Computed values

MACE-MPA-0 (machine-learned potential) run on CuMnPO5 (space group P-1) (remark: without LO-TO splitting) finished: ω_max(Γ) = 968 1/cm
HISS run on Mn2Ni4PtPd (space group Pmmm), +0.75% biaxial strain in the (001) plane finished: calculated energy band gap = 0.0 eV
DFT (LDA) run on TaCo (space group P4/mmm) finished: volume per atom = 13 Å^3/atom
DFT-PBEsol run on K2TiBr4I2 (space group C2/m), P = 1.5 GPa (remark: doubtful) finished: electron effective mass = 1.28 m0
SCAN+rVV10 run on Mg2SiS4 (space group P-3m1), +1% uniaxial strain along [11-20] finished: harmonic average of the effective mass of holes over crystal directions = 2.048 m0
DFT-PBEsol run on Ba2ZnO3 (space group Immm), -1% axial strain in the [100] direction finished: electron effective mass = 0.57 m0
QSGW run on Cs2LiNF6 (space group Fm-3m), P = 9 GPa finished: calculated energy band gap = 6.0 eV
rev-vdW-DF2 run on SrAl2SnO6 (space group P-3m1) finished: electron effective mass = 0.38 m0
DFT-PBEsol run on TiGeO4 (space group Cmmm), at the lattice parameters of ZrGeO4 finished: electron effective mass = 0.40 m0
r2SCAN+D3(BJ) run on Sr10N4SeS3 (space group P1), -3% biaxial strain in the (010) plane, other dimensions held finished: electron effective mass = 0.34 m0
PET-OMat-S (machine-learned potential) run on MnFe5Ga6 (space group Immm) (remark: not the ground state) finished: enthalpy of formation = -0.1 eV per atom
PET-OMat-S (machine-learned potential) run on Pt5CuP (space group P4/mmm), on the lattice of Pt5AgP finished: bulk modulus B = 166 GPa
rVV10 run on C20H14N2O8 (space group P-1), at 2 GPa finished: lowest Γ-point phonon frequency excluding acoustic modes (imaginary reported as negative) = 53.31 1/cm
DFT-PBEsol run on Pt7Al (space group Fm-3m) (remark: without LO-TO splitting) finished: ω_max(Γ) = 214 1/cm
SG4 run on TiSi (space group Cmmm) finished: density of states N(E) averaged over approximately E_F ± 0.2 eV = 0.538 states/eV per atom, ⟨v_F⟩ = 4.353 10⁵ m/s
MACE-MPA-0+D3(BJ) (machine-learned potential) run on ZnAl4As4S (space group R3m), -1.2% biaxial strain in the (0001) plane finished: volume per atom = 22 Å^3/atom